Calculated properties

crystal & symmetry & system & method & remark & result & observed \\
\hline
rhombohedral Bi & R-3m & - & PBEsol+D3(BJ) & - & calculated band gap 0.00 eV & smallest direct gap = 0.01 eV (semimetal, gap at L point, approximate) \\
defect chalcopyrite zinc thiogallate & - & ε$_{biax}$ = +2% in the (001) plane & PBE & - & hole mass (harmonic mean over directions) 0.530 m_e; energy relative to the unstrained cell 3.329 meV/atom; mean in-plane stress, positive in tension 1.178 GPa & - \\
BiAsSe$_2$Te & - & two-dimensional (2D) nanosheet & HSE03 & - & calculated smallest direct gap 1.482 eV & - \\
Ni$_2$PdIn$_3$ & No. 65 & ε$_{biax}$ = +3% in the (001) plane, all other strains zero & CHGNet 0.3.0 (machine-learned potential) & - & energy relative to the unstrained cell 21.56 meV/atom; mean in-plane stress, positive in tension 5.524 GPa & - \\
PtPdGeSi & No. 11 & - & r2SCAN & doubtful: it includes the strain energy of another functional's geometry & formation energy -0.53 eV per atom & - \\
Mg$_2$TiGeO$_6$ & No. 146 & ε$_{biax}$ = +1.2% in the (0001) plane & PBEsol & - & calculated band gap 3.17 eV & - \\
Ag$_2$Nb$_4$O$_{11}$ & No. 12 & - & PBEsol & doubtful & mean electron effective mass 1.26 electron masses & - \\
In$_4$Al$_2$P$_5$As & No. 6 & constrained to the In$_4$Ga$_2$P$_5$As lattice & PBE & - & hole mass (harmonic mean over directions) 0.371 m_e & - \\
Ti$_2$InCN$_2$ & No. 8 & -1% strain applied along the [100] axis & PET-OMat-S (machine-learned potential) & - & volume 11.0 Å³ per atom & - \\
CuGaAsBr & No. 24 & -0.75% strain applied along the [100] axis & PBE & doubtful: the gap is so narrow that the bands may be crossed or inverted & calculated smallest direct gap 0.179 eV & - \\
LuAl$_3$O$_6$ & No. 146 & - & r2SCAN & - & hole mass (harmonic mean over directions) 2.403 m_e & - \\
InGaPSb & No. 8 & - & vdW-DF-cx & doubtful & density of states within about 0.2 eV of the Fermi level 0.069 states/eV per atom & - \\